Computed values

## SnF2Cl2 in P2/c, under 4.5 GPa pressure
HSE06+D3(BJ) results
cell volume per atom: 18 Å3/atom

## NbRuB in P-62m
PBEsol results
cell volume per atom: 12 Å3/atom

## GaSi2Ge in R3m
rev-vdW-DF2 results
cell volume per atom: 19 Å3/atom

## ordered Mg0.25Cd0.5Zn0.25O in R3m
MACE-MPA-0 (machine-learned potential) results
cell volume per atom: 15 Å3/atom